Computed values

Task: estimate the r2SCAN result for an O atom (bonded to 1 In, 1 Ga and 1 Zn; to 2 In, 1 Ga and 1 Zn without the defect; 3.98 Å from the defect) at an O vacancy holding one H (charge -1; as H on metal; the missing O was bonded to 2 In and 1 Zn; nearest metals In at 1.9 Å, In at 2.0 Å, In at 2.6 Å, Ga at 3.2 Å and Ga at 3.3 Å) in amorphous InGaZnO4 (cooled at 270 K/ps) (remark: not checked against measurements; a learned potential made the glass; metals trap two of the electrons, and in HSE06 such forms are almost never as stable as charge +1; includes a lasting rearrangement of the glass; without the cell's charged background, about 0.2 eV higher per unit of positive charge; with the core hole its sign may differ).
Answer: initial-state O 1s binding-energy shift (relative to its element's mean in the defect-free film) 0.20 eV and initial-state O 1s binding-energy shift (relative to the same atom without the defect) 0.05 eV